Calculated properties

At the HSEsol level, orthorhombic SrLa5In6 (Immm) shows a DOS within ~0.4 eV of EF of 0.521 states/eV per atom.

According to HSE03, orthorhombic WSnS3Se (Pmm2) has a DOS within ~0.4 eV of EF of 0.295 states/eV per atom.

According to TM, a neutral He interstitial (He_i) in tetragonal Ti3NbPt12 (P4/mmm) (32-site supercell) has a DOS within ~0.4 eV of EF of 0.857 states/eV per atom.

According to DFT-PBEsol, a Hf substitutional on Y (HfY) in orthorhombic YIr2Si2 (Cmme) (sublattice concentration 1/6) has a DOS within ~0.4 eV of EF of 0.449 states/eV per atom.

At the DFT-r2SCAN level, a neutral H interstitial in ZrRhAs (P31m) (27-atom cell) shows a DOS within ~0.4 eV of EF of 0.453 states/eV per atom.

At the DFT-r2SCAN level, a neutral Ti-site vacancy (VTi) in cubic K2TiRuO6 (Fm-3m) (40-site supercell) shows a DOS within ~0.4 eV of EF of 0.237 states/eV per atom.

According to SOGGA, NiSiP2 (P-4m2) has a DOS within ~0.4 eV of EF of 0.412 states/eV per atom.

According to WC, a Nb substitutional on W (NbW) in tetragonal TaWGeSi3 (P4mm) (sublattice concentration 1/4) has a DOS within ~0.4 eV of EF of 0.253 states/eV per atom.